Computed values

Crystal  Symmetry  System  Functional  Result
orthorhombic Sr2Au3Ga4Sb  C222, orthorhombic  -  MS-PBEl  density of states within about 0.4 eV of the Fermi level 0.373 states/eV per atom
(0 0 1) monoclinic PtNiZn3 surface  C2/c, monoclinic  6.4 Å thick  HSE12s+SOC  work function 4.7 eV
monoclinic ordered PtSe1.8Te0.2  Cm, monoclinic  sheet, 2-layer stack  r²SCAN+D3(BJ)  cleavage energy 0.5 J/m²
YNi2Ge  -  (10-10) film, about 10 Å thick (on the ordered crystal's own axes), with Co for the outermost Ni  DFT (r2SCAN)  density of states within about 0.2 eV of the Fermi level 0.714 states/eV per atom; spin polarisation near the Fermi level -14.79 %; largest spin moment on one atom 1.753 μB